Computed values

Ir (Fm-3m), in compression along [111], other stresses relaxed / DFT-r2SCAN / separation r(Ir–Ir) of the neighboring atoms pulled apart most under compression to 0% strain: 2.718 angstrom / separation r(Ir–Ir) of the neighboring atoms pulled apart most under compression to 0.8% strain: 2.722 angstrom / separation r(Ir–Ir) of the neighboring atoms pulled apart most under compression to 2% strain: 2.730 angstrom / separation r(Ir–Ir) of the neighboring atoms pulled apart most under compression to 4% strain: 2.744 angstrom / separation r(Ir–Ir) of the neighboring atoms pulled apart most under compression to 6% strain: 2.761 angstrom / separation r(Ir–Ir) of the neighboring atoms pulled apart most under compression to 8% strain: 2.780 angstrom